DFT results

Formula, System, Theory, Remark, Reaction energy between isolated reactants and isolated products [eV]
clean Cu(111), "reaction [C6H6N]* + HfCpCl3 → Cl* + [C6H6N]Hf(C5H5)Cl2 (HfCpCl3 = trichloro(cyclopentadienyl)hafnium) at a full inhibitor layer of aniline (bound by aniline → C6H6N* + ½ H2; 5.4 per nm²), less one molecule per cell,, 1.48 nm² cell", r²SCAN+rVV10, not checked against measurements, 0.10